Relaxed structures from a DFT study of In on Ga's site at the P core of the Lomer edge dislocation in GaP (F-43m)

They can include metastable forms and reference structures, such as a clean host or a free molecule. Learned potentials proposed many of the starting structures, and made any amorphous part.

The defect in the dipole's cell (Ga279InP280), relaxed in r2SCAN:
560
Lattice="19.1433 -19.3605 -1.9294 19.1434 19.3605 1.9258 0 0 15.4207" pbc="T T T"
Ga 19.171 -17.302 -0.003
P 17.369 -15.867 -0.002
P 21.186 -15.921 -0.002
Ga 19.661 -11.771 -0.003
Ga 23.495 -11.807 -0.003
Ga 15.914 -11.668 -0.003
Ga 12.169 -11.476 -0.023
P 25.493 -10.459 -0.003
P 21.596 -10.389 -0.003
P 10.207 -10.256 0
P 17.826 -10.335 -0.003
P 14.098 -10.236 -0.016
Ga 8.294 -6.413 -0.001
Ga 12.12 -6.413 -0.001
Ga 15.874 -6.305 -0.002
Ga 19.593 -6.221 -0.002
Ga 23.449 -6.211 -0.002
Ga 27.378 -6.13 -0.002
Ga 31.324 -6.131 -0.003
P 10.207 -5.16 -0.001
P 6.459 -5.023 -0.001
P 13.956 -5.023 -0.001
P 17.66 -4.837 -0.002
P 21.47 -4.828 -0.002
P 25.354 -4.774 -0.002
P 33.347 -4.775 -0.002
P 29.351 -4.661 -0.002
Ga 8.996 -1.189 -0.001
Ga 11.418 -1.189 -0.001
Ga 5.324 -0.79 0
Ga 15.089 -0.79 -0.002
Ga 1.469 -0.714 0
Ga 18.945 -0.714 -0.002
Ga 22.83 -0.672 -0.003
Ga 35.872 -0.672 -0.004
Ga 26.778 -0.595 -0.011
Ga 31.926 -0.595 -0.011
P 29.351 4.059 1.808
P 18.788 -18.647 1.926
Ga 21.408 -14.555 1.925
Ga 17.609 -14.509 1.926
P 23.413 -13.202 1.925
P 19.56 -13.138 1.926
P 15.871 -12.994 1.926
Ga 10.207 -8.963 1.926
Ga 14.073 -8.962 1.926
Ga 17.825 -8.996 1.926
Ga 21.599 -8.999 1.925
Ga 25.484 -9.028 1.925
P 8.272 -7.704 1.927
P 12.142 -7.704 1.926
P 15.952 -7.62 1.926
P 19.692 -7.59 1.926
P 23.531 -7.615 1.925
P 27.418 -7.567 1.925
Ga 10.207 -3.88 1.927
Ga 6.577 -3.715 1.927
Ga 13.838 -3.715 1.926
Ga 17.466 -3.48 1.926
Ga 21.285 -3.453 1.925
Ga 25.222 -3.375 1.926
Ga 33.48 -3.376 1.926
Ga 29.351 -3.228 1.925
P 8.451 -2.427 1.926
P 11.963 -2.428 1.927
P 4.918 -2.128 1.927
P 15.496 -2.127 1.926
P 19.286 -2.063 1.926
P 23.144 -2.034 1.926
P 35.557 -2.034 1.924
P 27.152 -1.931 1.926
P 31.551 -1.932 1.926
Ga 7.859 1.831 1.927
Ga 12.555 1.831 1.926
Ga 3.887 2.012 1.927
Ga 16.528 2.012 1.925
Ga 20.387 2.058 1.925
Ga 24.171 2.118 1.924
Ga 34.53 2.119 1.923
Ga 27.687 2.548 1.902
Ga 31.013 2.544 1.902
P 10.207 2.983 1.927
P 5.99 3.329 1.927
P 14.424 3.329 1.926
P 18.372 3.44 1.926
P 22.189 3.493 1.926
P 25.757 3.77 1.923
P 32.943 3.768 1.923
Ga 8.269 7.413 1.927
Ga 12.145 7.412 1.926
Ga 16.063 7.553 1.926
Ga 19.898 7.589 1.925
Ga 23.644 7.694 1.924
Ga 27.389 7.884 1.904
P 10.207 8.879 1.927
P 14.065 8.901 1.926
P 17.962 8.971 1.926
P 21.732 9.027 1.924
P 25.459 9.125 1.91
Ga 16.109 13.149 1.927
Ga 19.965 13.139 1.926
Ga 23.684 13.056 1.925
P 18.088 14.533 1.926
P 21.898 14.524 1.926
Ga 19.171 -17.302 3.854
P 17.369 -15.867 3.853
P 21.186 -15.921 3.853
Ga 19.661 -11.771 3.854
Ga 23.495 -11.807 3.853
Ga 15.914 -11.668 3.855
Ga 12.169 -11.476 3.875
P 25.493 -10.459 3.853
P 21.596 -10.388 3.853
P 10.207 -10.256 3.853
P 17.826 -10.335 3.855
P 14.099 -10.236 3.868
Ga 8.294 -6.413 3.854
Ga 12.12 -6.413 3.854
Ga 15.874 -6.305 3.854
Ga 19.593 -6.221 3.853
Ga 23.449 -6.211 3.853
Ga 27.379 -6.13 3.853
Ga 31.323 -6.13 3.852
P 10.207 -5.16 3.854
P 6.459 -5.023 3.854
P 13.956 -5.023 3.854
P 17.66 -4.837 3.853
P 21.47 -4.828 3.853
P 25.355 -4.774 3.852
P 33.347 -4.775 3.852
P 29.351 -4.66 3.852
Ga 8.996 -1.188 3.854
Ga 11.418 -1.189 3.854
Ga 5.324 -0.79 3.855
Ga 15.089 -0.79 3.853
Ga 1.469 -0.713 3.855
Ga 18.946 -0.713 3.853
Ga 22.83 -0.67 3.853
Ga 35.872 -0.67 3.852
Ga 26.784 -0.574 3.853
Ga 31.919 -0.574 3.852
P 7.425 0.515 3.854
P 12.989 0.515 3.854
P 3.519 0.666 3.855
P 16.895 0.666 3.853
P 20.77 0.714 3.853
P 24.656 0.786 3.853
P 34.046 0.786 3.852
P 28.228 1.302 3.852
P 30.469 1.299 3.852
Ga 10.207 4.449 3.854
Ga 6.155 4.712 3.854
Ga 14.259 4.712 3.854
Ga 18.15 4.806 3.853
Ga 21.949 4.852 3.853
Ga 25.614 5.088 3.853
Ga 33.086 5.086 3.852
In 29.351 5.394 3.851
P 8.249 5.968 3.854
P 12.165 5.967 3.854
P 16.145 6.158 3.854
P 19.997 6.222 3.853
P 23.686 6.367 3.853
P 27.28 6.656 3.852
P 31.422 6.656 3.852
Ga 10.207 10.323 3.854
Ga 14.074 10.332 3.854
Ga 17.959 10.361 3.854
Ga 21.732 10.365 3.853
Ga 25.485 10.399 3.853
P 16.027 11.745 3.854
P 23.606 11.741 3.853
P 12.141 11.794 3.854
P 19.866 11.771 3.853
Ga 18.273 15.908 3.854
Ga 22.092 15.88 3.853
P 20.272 17.297 3.853
P 18.787 -18.647 5.781
Ga 21.397 -14.554 5.781
Ga 17.584 -14.507 5.781
P 23.406 -13.203 5.78
P 19.544 -13.14 5.781
P 15.836 -12.995 5.782
Ga 10.207 -8.962 5.781
Ga 17.827 -8.995 5.783
Ga 21.599 -8.999 5.781
Ga 25.485 -9.028 5.78
Ga 14.081 -8.948 5.793
P 8.272 -7.702 5.783
P 12.142 -7.702 5.783
P 15.959 -7.612 5.787
P 19.693 -7.589 5.781
P 23.531 -7.615 5.78
P 27.418 -7.567 5.78
Ga 10.207 -3.879 5.781
Ga 6.577 -3.714 5.782
Ga 13.838 -3.714 5.782
Ga 17.466 -3.48 5.781
Ga 21.285 -3.453 5.78
Ga 25.222 -3.375 5.779
Ga 33.48 -3.376 5.779
Ga 29.351 -3.228 5.78
P 8.451 -2.426 5.781
P 11.963 -2.427 5.782
P 4.918 -2.127 5.782
P 15.496 -2.127 5.781
P 19.286 -2.063 5.781
P 23.144 -2.033 5.78
P 35.557 -2.034 5.779
P 27.152 -1.931 5.779
P 31.551 -1.932 5.778
Ga 7.859 1.831 5.782
Ga 12.555 1.831 5.782
Ga 3.886 2.012 5.783
Ga 16.528 2.012 5.781
Ga 20.387 2.058 5.781
Ga 24.171 2.119 5.782
Ga 34.53 2.119 5.78
Ga 27.687 2.548 5.802
Ga 31.013 2.545 5.802
P 10.207 2.983 5.782
P 5.99 3.329 5.782
P 14.424 3.329 5.782
P 18.372 3.44 5.781
P 22.189 3.493 5.78
P 25.757 3.77 5.782
P 32.943 3.768 5.781
Ga 8.269 7.413 5.782
Ga 12.145 7.413 5.782
Ga 16.063 7.553 5.782
Ga 19.898 7.589 5.782
Ga 23.644 7.694 5.782
Ga 27.389 7.884 5.801
P 10.207 8.879 5.782
P 14.064 8.901 5.782
P 17.961 8.971 5.782
P 21.732 9.027 5.782
P 25.459 9.125 5.795
Ga 16.109 13.149 5.782
Ga 19.965 13.139 5.781
Ga 23.684 13.056 5.781
P 18.088 14.533 5.781
P 21.898 14.524 5.781
P 29.351 4.06 5.895
Ga 19.168 -17.302 7.709
P 17.364 -15.868 7.708
P 21.183 -15.921 7.708
Ga 19.656 -11.773 7.708
Ga 23.492 -11.807 7.708
Ga 15.908 -11.669 7.709
Ga 12.15 -11.5 7.711
P 25.492 -10.46 7.708
P 21.593 -10.39 7.708
P 10.207 -10.253 7.709
P 14.081 -10.255 7.711
P 17.821 -10.336 7.709
Ga 8.295 -6.411 7.71
Ga 12.119 -6.41 7.71
Ga 15.877 -6.3 7.713
Ga 19.593 -6.22 7.709
Ga 23.45 -6.211 7.707
Ga 27.378 -6.13 7.707
Ga 31.324 -6.131 7.707
P 10.207 -5.156 7.71
P 6.459 -5.021 7.71
P 13.956 -5.021 7.71
P 17.662 -4.833 7.71
P 21.47 -4.827 7.708
P 25.355 -4.774 7.707
P 33.347 -4.775 7.707
P 29.351 -4.661 7.707
Ga 8.996 -1.188 7.709
Ga 11.418 -1.188 7.709
Ga 5.324 -0.79 7.71
Ga 15.089 -0.79 7.709
Ga 1.468 -0.713 7.71
Ga 18.946 -0.713 7.708
Ga 22.83 -0.671 7.709
Ga 35.872 -0.671 7.707
Ga 26.777 -0.594 7.715
Ga 31.925 -0.594 7.715
P 7.425 0.516 7.71
P 12.989 0.515 7.709
P 3.519 0.666 7.71
P 16.895 0.666 7.709
P 20.771 0.713 7.708
P 24.657 0.782 7.709
P 34.045 0.782 7.707
P 28.227 1.266 7.725
P 30.47 1.262 7.725
Ga 10.207 4.449 7.709
Ga 6.151 4.713 7.71
Ga 14.263 4.712 7.709
Ga 18.161 4.807 7.709
Ga 21.974 4.853 7.708
Ga 25.657 5.093 7.709
Ga 33.043 5.091 7.709
P 8.247 5.967 7.71
P 12.167 5.967 7.709
P 16.151 6.157 7.709
P 20.014 6.22 7.709
P 23.72 6.367 7.708
P 27.414 6.575 7.711
P 31.287 6.575 7.711
Ga 10.207 10.323 7.709
Ga 14.073 10.332 7.709
Ga 17.959 10.361 7.709
Ga 21.731 10.366 7.709
Ga 25.477 10.412 7.719
P 16.027 11.745 7.709
P 23.599 11.749 7.714
P 12.14 11.794 7.709
P 19.865 11.771 7.709
Ga 18.273 15.908 7.709
Ga 22.092 15.88 7.709
P 20.272 17.298 7.708
Ga 29.351 5.377 7.754
P 18.786 -18.647 9.637
Ga 21.395 -14.554 9.636
Ga 17.582 -14.508 9.636
P 23.405 -13.203 9.635
P 19.542 -13.14 9.636
P 15.834 -12.996 9.637
Ga 10.207 -8.961 9.637
Ga 14.071 -8.961 9.636
Ga 17.824 -8.996 9.636
Ga 21.597 -9 9.635
Ga 25.484 -9.029 9.635
P 8.272 -7.701 9.637
P 12.142 -7.701 9.637
P 15.95 -7.62 9.636
P 19.69 -7.59 9.636
P 23.53 -7.616 9.634
P 27.417 -7.568 9.634
Ga 10.207 -3.877 9.637
Ga 6.577 -3.713 9.637
Ga 13.837 -3.713 9.637
Ga 17.467 -3.476 9.636
Ga 21.285 -3.453 9.636
Ga 25.219 -3.381 9.638
Ga 33.483 -3.382 9.637
Ga 29.351 -3.234 9.637
P 8.451 -2.425 9.637
P 11.963 -2.425 9.637
P 4.918 -2.126 9.638
P 15.496 -2.126 9.636
P 19.287 -2.061 9.636
P 23.144 -2.035 9.636
P 35.557 -2.035 9.635
P 27.149 -1.943 9.64
P 31.554 -1.943 9.64
Ga 7.858 1.831 9.637
Ga 12.556 1.831 9.637
Ga 3.885 2.012 9.638
Ga 16.53 2.012 9.636
Ga 20.389 2.059 9.636
Ga 24.174 2.116 9.636
Ga 34.527 2.117 9.634
Ga 27.698 2.568 9.637
Ga 31.001 2.564 9.637
P 10.207 2.983 9.637
P 5.989 3.329 9.637
P 14.425 3.329 9.637
P 18.374 3.44 9.636
P 22.193 3.492 9.636
P 25.758 3.769 9.635
P 32.941 3.767 9.635
Ga 8.268 7.412 9.637
Ga 12.146 7.412 9.637
Ga 16.065 7.553 9.637
Ga 19.902 7.588 9.636
Ga 23.649 7.692 9.636
Ga 27.408 7.861 9.637
P 10.207 8.879 9.637
P 14.066 8.901 9.636
P 17.965 8.97 9.636
P 21.737 9.025 9.636
P 25.476 9.106 9.637
Ga 16.109 13.149 9.636
Ga 19.964 13.14 9.637
Ga 23.681 13.061 9.64
P 18.088 14.533 9.636
P 21.895 14.527 9.638
P 29.351 4.112 9.656
Ga 19.168 -17.301 11.564
P 17.364 -15.868 11.564
P 21.183 -15.921 11.563
Ga 19.656 -11.772 11.563
Ga 23.492 -11.807 11.563
Ga 15.908 -11.669 11.564
Ga 12.15 -11.5 11.562
P 25.492 -10.459 11.563
P 21.593 -10.389 11.563
P 10.207 -10.252 11.564
P 14.081 -10.255 11.562
P 17.821 -10.336 11.564
Ga 8.296 -6.411 11.564
Ga 12.119 -6.411 11.564
Ga 15.876 -6.301 11.56
Ga 19.593 -6.221 11.563
Ga 23.447 -6.214 11.563
Ga 27.378 -6.133 11.563
Ga 31.324 -6.133 11.562
P 10.207 -5.157 11.564
P 6.459 -5.021 11.564
P 13.955 -5.022 11.564
P 17.662 -4.834 11.562
P 21.469 -4.828 11.563
P 25.352 -4.78 11.563
P 33.35 -4.781 11.562
P 29.351 -4.666 11.563
Ga 8.996 -1.187 11.565
Ga 11.418 -1.188 11.566
Ga 5.324 -0.79 11.565
Ga 15.09 -0.789 11.564
Ga 1.468 -0.713 11.566
Ga 18.947 -0.713 11.564
Ga 22.83 -0.672 11.563
Ga 35.871 -0.671 11.562
Ga 26.78 -0.583 11.563
Ga 31.923 -0.583 11.562
P 7.425 0.516 11.565
P 12.989 0.516 11.565
P 3.518 0.666 11.566
P 16.895 0.666 11.564
P 20.771 0.714 11.564
P 24.657 0.783 11.564
P 34.045 0.783 11.562
P 28.228 1.286 11.563
P 30.47 1.282 11.563
Ga 10.207 4.449 11.565
Ga 6.15 4.713 11.565
Ga 14.264 4.712 11.564
Ga 18.162 4.807 11.564
Ga 21.976 4.852 11.564
Ga 25.66 5.093 11.563
Ga 33.04 5.091 11.562
Ga 29.351 5.372 11.562
P 8.247 5.967 11.565
P 12.167 5.967 11.565
P 16.152 6.157 11.564
P 20.016 6.22 11.564
P 23.722 6.366 11.563
P 27.416 6.575 11.563
P 31.285 6.575 11.562
Ga 10.207 10.323 11.564
Ga 14.075 10.332 11.564
Ga 17.961 10.36 11.564
Ga 21.734 10.365 11.563
Ga 25.487 10.399 11.563
P 16.028 11.744 11.563
P 23.608 11.74 11.563
P 12.141 11.792 11.564
P 19.867 11.77 11.564
Ga 18.273 15.908 11.564
Ga 22.09 15.884 11.564
P 20.27 17.3 11.564
P 18.788 -18.648 13.491
Ga 21.397 -14.554 13.491
Ga 17.584 -14.507 13.491
P 23.406 -13.203 13.491
P 19.544 -13.14 13.491
P 15.836 -12.995 13.491
Ga 10.207 -8.962 13.493
Ga 17.827 -8.995 13.49
Ga 21.599 -8.999 13.491
Ga 25.484 -9.028 13.491
Ga 14.081 -8.949 13.48
P 8.272 -7.702 13.491
P 12.142 -7.702 13.491
P 15.958 -7.612 13.486
P 19.693 -7.589 13.49
P 23.531 -7.616 13.491
P 27.417 -7.568 13.491
Ga 10.207 -3.879 13.493
Ga 6.577 -3.714 13.492
Ga 13.838 -3.715 13.492
Ga 17.465 -3.48 13.491
Ga 21.284 -3.453 13.491
Ga 25.219 -3.382 13.488
Ga 33.483 -3.382 13.488
Ga 29.352 -3.234 13.489
P 8.451 -2.427 13.492
P 11.963 -2.427 13.493
P 4.918 -2.127 13.493
P 15.496 -2.127 13.491
P 19.285 -2.064 13.491
P 23.144 -2.035 13.49
P 35.558 -2.035 13.489
P 27.149 -1.943 13.485
P 31.554 -1.943 13.485
Ga 7.858 1.831 13.493
Ga 12.556 1.831 13.492
Ga 3.885 2.012 13.493
Ga 16.529 2.012 13.492
Ga 20.389 2.059 13.491
Ga 24.174 2.117 13.491
Ga 34.527 2.117 13.49
Ga 27.698 2.568 13.488
Ga 31.001 2.564 13.488
P 10.207 2.983 13.492
P 5.989 3.33 13.493
P 14.425 3.329 13.492
P 18.374 3.44 13.492
P 22.194 3.492 13.492
P 25.758 3.769 13.49
P 32.941 3.767 13.49
P 29.351 4.112 13.468
Ga 8.268 7.413 13.492
Ga 12.146 7.412 13.492
Ga 16.066 7.553 13.492
Ga 19.902 7.588 13.491
Ga 23.649 7.692 13.49
Ga 27.408 7.86 13.489
P 10.207 8.879 13.492
P 14.066 8.901 13.492
P 17.965 8.97 13.492
P 21.736 9.025 13.49
P 25.476 9.106 13.489
Ga 16.111 13.146 13.492
Ga 19.965 13.14 13.491
Ga 23.681 13.06 13.486
P 18.088 14.532 13.491
P 21.896 14.527 13.489
P 7.425 0.515 15.42
P 12.989 0.515 15.419
P 3.519 0.666 15.42
P 16.895 0.666 15.419
P 20.77 0.712 15.418
P 24.657 0.781 15.418
P 34.045 0.782 15.417
P 28.227 1.266 15.4
P 30.47 1.262 15.4
Ga 10.207 4.449 15.42
Ga 6.151 4.713 15.42
Ga 14.263 4.712 15.419
Ga 18.161 4.807 15.419
Ga 21.974 4.853 15.419
Ga 25.657 5.093 15.417
Ga 33.043 5.092 15.416
Ga 29.351 5.377 15.37
P 8.247 5.968 15.42
P 12.167 5.967 15.42
P 16.151 6.157 15.419
P 20.014 6.221 15.419
P 23.72 6.367 15.418
P 27.414 6.575 15.415
P 31.287 6.576 15.414
Ga 10.207 10.323 15.42
Ga 14.074 10.332 15.42
Ga 17.959 10.36 15.419
Ga 21.731 10.366 15.417
Ga 25.477 10.412 15.407
P 16.027 11.744 15.42
P 23.6 11.749 15.413
P 12.141 11.793 15.42
P 19.865 11.771 15.418
Ga 18.274 15.907 15.419
Ga 22.092 15.88 15.419
P 20.272 17.297 15.419
